Computed values

Q: What does r2SCAN meta-GGA give for K3AlGe2Ta4O17 (No. 12)?
A: The density is 6.88 g/cm³, the energy above competing phases is 21 meV/atom and the cohesive energy is 6.21 eV/atom.

Q: What does HSE06+D3 give for NbScF7 (No. 74)?
A: The calculated least direct gap is 3.02 eV and the density is 3.05 g/cm³.

Q: What does r²SCAN+U+rVV10 give for RuZrNi2Cl12 (No. 149) (remark: the magnetic order is undecided)?
A: The largest atomic moment is 1.67 μB, the magnetisation is 0.06 T and the lead of parallel spins over the best other order is -11 meV per magnetic atom.

Task: estimate the r²SCAN+U result for Mn2SiO6 (Pbcn).
Answer: formation energy -2.2 eV/atom

Task: estimate the HSE06 hybrid DFT result for BeMn4Cs2P4 (No. 115).
Answer: calculated band gap 0.0 eV

Q: What does r²SCAN+rVV10 give for LaVP2 (F-43m)?
A: The volume is 20 Å³/atom.

Task: estimate the r2SCAN meta-GGA result for a TiO2-II(021) slab.
Answer: surface energy 1.1 J/m2
In the lab, TiO2 (rutile, P42/mnm) shows a mean surface energy of 2.2 J/m² (anhydrous surface).

Q: What does a test of r²SCAN+U's magnetic order (no splitting calculated) give for MnCuKF6 (No. 131) (remark: not an altermagnet)?
A: The mean altermagnetic splitting in HSE06 is 0.000 eV.